compound  space group  case  functional  result
Ru2Ge3  Pbcn  neutral Ru vacancy, site 4c at 0 0.04 0.25, Ru-rich  r2SCAN  unrelaxed defect formation energy 2.97 eV; net moment change 0.0 μB
ordered ZnTe₀.₅Se₀.₅  I4̄2d, No. 122  neutral Se vacancy, Se-rich  r²SCAN+rVV10  unrelaxed defect formation energy 4.60 eV; net moment change 0.0 μB
Pd₂₀Te₇  R3̄, No. 148  neutral Te vacancy, 3a position, fractional coordinates 0, 0, 0, tellurium-rich environment  r2SCAN  unrelaxed defect formation energy 2.43 eV; net moment change 0.0 μB
Bi₂GeO₅  Cmc2₁, No. 36  neutral Ge vacancy, Ge-rich  r2SCAN  unrelaxed defect formation energy 11.69 eV; net moment change 2 μB
gamma2-Mn₅Al₈  -  neutral Al vacancy, 3a position, fractional coordinates 0, 0, 0.54, aluminum-rich environment  r2SCAN  unrelaxed defect formation energy 1.02 eV; net moment change 1 μB
chalcopyrite GaAs₀.₅P₀.₅  -  neutral P vacancy, P-rich  r2SCAN  unrelaxed defect formation energy 4.15 eV; net moment change 0.9 μB
Ba2Mg3AgGe4  P-4m2  neutral Ba vacancy, Ba-rich  r2SCAN  unrelaxed defect formation energy 4.12 eV; net moment change 0.0 μB
D03 FeCo₃  -  neutral Fe vacancy, Fe-rich  r2SCAN  unrelaxed defect formation energy 2.03 eV; net moment change -2.7 μB
spinel CuCr₂Se₄  -  neutral Cu vacancy, Cu-rich  r2SCAN  unrelaxed defect formation energy 1.21 eV; net moment change -0.6 μB
Sc₅Se₆  C2/m, No. 12  neutral Se vacancy, 4i site at (0.25, 0, 0.75), Se-rich conditions  r2SCAN  unrelaxed defect formation energy 4.47 eV; net moment change 0.0 μB
half-Heusler NbCoSb  F-43m  neutral Nb vacancy, Nb-rich  r2SCAN  unrelaxed defect formation energy -0.88 eV
Ca₆GaN₅  P6₃/mcm, No. 193  neutral Ca vacancy, Ca-rich  r2SCAN  unrelaxed defect formation energy 6.23 eV; net moment change 2 μB